Simulation summary

ordered Hf0.5Ti0.5S2 (space group P2/m) was studied in PBE (remark: doubtful: it includes the strain energy of another functional's geometry), where its ΔE_mix vs. P-3m1 HfS2 and P-3m1 TiS2 equals 16.29 meV/atom. Within PBE, ordered Hf0.25Ti0.75S2 (space group P-3m1) (remark: doubtful: it includes the strain energy of another functional's geometry) is found to have a ΔE_mix vs. P-3m1 HfS2 and P-3m1 TiS2 of 13.16 meV/atom.